Computed values

crystal & system & method & remark & result \\
\hline
the aqueous cleavage of the Si-O bond of Si(CH3)(OH)2-OSiH3 (a cluster model of a low-k organosilicate) by NH3 & 3 further explicit waters, etchant at 1 mol/L, associative path & DLPNO-CCSD(T)/CBS//B3LYP-D4 plus ωB97M-V/SMD solvation & this method missed its lab check; the change with temperature is unreliable & log10 of the Eyring rate per bond in s⁻¹ (80 °C, 1 mol/L of etchant) -6.6 \\
HF attack on a Si(NH₂)₃-N(CH₃)₂ cluster representing SiCN with Si–N bond rupture in aqueous medium & 3 extra explicit H2O, [etchant] = 1 M, associative pathway & PBE0-D3(BJ)/SMD//B3LYP-D4 & this method missed its lab check; the change with temperature is unreliable; ωB97M-V's Si-N barriers are far below those from measured etch rates & log10 of the Eyring rate per bond in s⁻¹ (80 °C, 1 mol/L of etchant) 8.1 \\
Si(NHSiH₃)(OH)₂-NHSiH₃ + HF reaction in water (Si–N bond breaking, silicon nitride cluster model) & 3 extra explicit H2O, [etchant] = 1 M, associative pathway & LC-ωPBE-D3(BJ)/SMD//B3LYP-D4 & this method missed its lab check; the change with temperature is unreliable; another path, with a much lower barrier, may be taken instead; ωB97M-V's Si-N barriers are far below those from measured etch rates & log10 of the Eyring rate per bond in s⁻¹ (80 °C, 1 mol/L of etchant) 3.4 \\
aqueous Al-N bond-breaking reaction between HCl and the [Al(OH)₃-NH₂]⁻ cluster model of AlN in caustic solution & explicit solvation by 3 extra waters, 1 molar etchant in preassociated form, bond from metal to entering group formed first & ωB97M-V/C-PCM//B3LYP-D4 & this method missed its lab check; the change with temperature is unreliable; the metal has fewer neighbors than in many solids, so may react far more easily than its film; the metal may hold too few waters; ωB97M-V's barriers on metals are below measured ones & log10 of the Eyring rate per bond in s⁻¹ (80 °C, 1 mol/L of preassociated etchant) 7.5 \\
oxidative reaction of CH3C(O)OOH with the Si–Si linkage of the silicon model cluster Si(SiH₃)(OH)F–SiH₃ in aqueous medium & with 3 extra water molecules treated explicitly, 1 mol L⁻¹ etchant, oxidation via a multistep mechanism & ωB97M-V/C-PCM//B3LYP-D4 & this method missed its lab check; the change with temperature is unreliable & log10 of the Eyring rate per bond in s⁻¹ (80 °C, 1 mol/L of etchant) 0.2 \\
the aqueous cleavage of the Si-C bond of Si(CH2SiH3)F2-CH2SiH3 (a cluster model of SiC or SiCO) by HF & 3 further explicit waters, etchant at 1 mol/L, associative path & LC-ωPBE-D3(BJ)/SMD//B3LYP-D4 & this method missed its lab check; the change with temperature is unreliable & log10 of the Eyring rate per bond in s⁻¹ (80 °C, 1 mol/L of etchant) -12.1 \\
attack of HF in water that breaks the Ge-Ge bond of GeH(SiH₃)₂-GeH₃ (a model cluster for SiGe) & direct reaction in 1 M etchant without forming an adduct, 3 extra explicit solvent waters & r²SCAN-D4/SMD//B3LYP-D4 & this method missed its lab check; the change with temperature is unreliable; ωB97M-V's barriers for Ge and SiGe are far above those from measured etch rates & log10 of the Eyring rate per bond in s⁻¹ (80 °C, 1 mol/L of etchant) -12.8 \\
aqueous cleavage of the Si-O bond of SiF2-O in the ring SiF2O(SiH2O)3 (a cluster model of SiO2) by HF2⁻ & 3 extra explicit H2O, [etchant] = 1 M, associative pathway & PBE0-D3(BJ)/SMD//B3LYP-D4 & this method missed its lab check; the change with temperature is unreliable & log10 of the Eyring rate per bond in s⁻¹ (80 °C, 1 mol/L of etchant) 6.3 \\
aqueous cleavage of the Ge-Si bond of GeH-Si at a corner of a ten-atom cage cut from silicon and capped with H, as on a (111) face, with Si elsewhere (a cluster model of SiGe) by HF & direct reaction in 1 M etchant without forming an adduct, 3 extra explicit solvent waters & r²SCAN-D4/SMD//B3LYP-D4 & this method missed its lab check; the change with temperature is unreliable; ωB97M-V's barriers for Ge and SiGe are far above those from measured etch rates & log10 of the Eyring rate per bond in s⁻¹ (80 °C, 1 mol/L of etchant) -15.8 \\
H₃PO₄ attack in water that cleaves the Si–N bond at the Si(OH)-NH corner of a Si₄(NH)₆ cage (a model of silicon nitride with the other corners H-capped) & 3 extra explicit H2O, [etchant] = 1 M, associative pathway & LC-ωPBE-D3(BJ)/SMD//B3LYP-D4 & this method missed its lab check; the change with temperature is unreliable; ωB97M-V's Si-N barriers are far below those from measured etch rates & log10 of the Eyring rate per bond in s⁻¹ (80 °C, 1 mol/L of etchant) 10.2; log10 of the Eyring rate per bond in s⁻¹ (160 °C, 1 mol/L of etchant) 10.3 \\
F⁻-induced Si–N scission of Si(OSiH₃)₃-NHSiH₃ (SiON cluster model) in water & 3 extra explicit H2O, [etchant] = 1 M, associative pathway & r²SCAN-D4/SMD//B3LYP-D4 & this method missed its lab check; the change with temperature is unreliable; ωB97M-V's Si-N barriers are far below those from measured etch rates & log10 of the Eyring rate per bond in s⁻¹ (80 °C, 1 mol/L of etchant) 0.4 \\
splitting of Si(CH₃)₃–OSiH₃ (a cluster mimicking low-k organosilica) at the Si–O bond by H₃PO₄ under aqueous conditions & direct reaction in 1 M etchant without forming an adduct, 3 extra explicit solvent waters & LC-ωPBE-D3(BJ)/SMD//B3LYP-D4 & this method missed its lab check; the change with temperature is unreliable & log10 of the Eyring rate per bond in s⁻¹ (80 °C, 1 mol/L of etchant) -4.1; log10 of the Eyring rate per bond in s⁻¹ (160 °C, 1 mol/L of etchant) -2.8 \\